cubic trihafnium tetranitride was studied in HSE06, where its minimum vertical separation between the two lowest conduction bands near the CBM (HSE06, up to 5 eV) equals 0.00 eV. Within HSE06, Bi2GeO5 [Cmc21] is found to have a minimum vertical separation between the two lowest conduction bands near the CBM (HSE06, up to 5 eV) of 0.78 eV. Within HSE06, delafossite silver indium oxide [R-3m] is found to have a minimum vertical separation between the two lowest conduction bands near the CBM (HSE06, up to 5 eV) of 4.22 eV. Within HSE06, monoclinic Gd2MoO6 (remark: without spin-orbit coupling) is found to have a minimum vertical separation between the two lowest conduction bands near the CBM (HSE06, up to 5 eV) of 0.00 eV. Ag2ZnSiS4 [Pc] was studied in HSE06, where its minimum vertical separation between the two lowest conduction bands near the CBM (HSE06, up to 5 eV) equals 1.07 eV. BiAl2S4 [P4/nnc] was studied in HSE06, where its minimum vertical separation between the two lowest conduction bands near the CBM (HSE06, up to 5 eV) equals 0.00 eV. Within HSE06, Si2BP [I-42d] is found to have a minimum vertical separation between the two lowest conduction bands near the CBM (HSE06, up to 5 eV) of 0.00 eV. CuGaGeS4 [I-4] was studied in HSE06, where its minimum vertical separation between the two lowest conduction bands near the CBM (HSE06, up to 5 eV) equals 0.90 eV. Within HSE06, Cs5BiO [Immm] is found to have a minimum vertical separation between the two lowest conduction bands near the CBM (HSE06, up to 5 eV) of 1.30 eV. chalcopyrite zinc silicon diarsenide was studied in HSE06, where its minimum vertical separation between the two lowest conduction bands near the CBM (HSE06, up to 5 eV) equals 0.17 eV. Ag4HgGe2S7 [Cc] was studied in HSE06, where its minimum vertical separation between the two lowest conduction bands near the CBM (HSE06, up to 5 eV) equals 1.09 eV. Ag2ZnSnTe4 [I-4] was studied in HSE06, where its minimum vertical separation between the two lowest conduction bands near the CBM (HSE06, up to 5 eV) equals 1.54 eV. Within HSE06, AgZnGaSe3 [Cm] is found to have a minimum vertical separation between the two lowest conduction bands near the CBM (HSE06, up to 5 eV) of 1.93 eV. chalcopyrite BeSiAs2 [I-42d] was studied in HSE06, where its minimum vertical separation between the two lowest conduction bands near the CBM (HSE06, up to 5 eV) equals 0.00 eV. BiAl(BO3)2 [C2] was studied in HSE06, where its minimum vertical separation between the two lowest conduction bands near the CBM (HSE06, up to 5 eV) equals 1.47 eV. Sm6MgGe2S14 [P3] was studied in HSE06 (remark: without spin-orbit coupling), where its minimum vertical separation between the two lowest conduction bands near the CBM (HSE06, up to 5 eV) equals 0.35 eV. SrGe2 [Pnma] was studied in HSE06, where its minimum vertical separation between the two lowest conduction bands near the CBM (HSE06, up to 5 eV) equals 0.00 eV. Within HSE06, Ag2CdSiS4 [Pc] (carriers: electrons) is found to have a minimum vertical separation between the two lowest conduction bands near the CBM (HSE06, up to 5 eV) of 1.28 eV. Within HSE06, LaWN3 [R3c] is found to have a minimum vertical separation between the two lowest conduction bands near the CBM (HSE06, up to 5 eV) of 0.08 eV. Within HSE06, Cu2ZnGeTeS3 [P1] (carriers: electrons) is found to have a minimum vertical separation between the two lowest conduction bands near the CBM (HSE06, up to 5 eV) of 1.08 eV. Within HSE06, chalcopyrite silver selenogallate is found to have a minimum vertical separation between the two lowest conduction bands near the CBM (HSE06, up to 5 eV) of 1.77 eV. Within HSE06, BaSrZrSnO6 [F-43m] (carriers: electrons) is found to have a minimum vertical separation between the two lowest conduction bands near the CBM (HSE06, up to 5 eV) of 0.14 eV.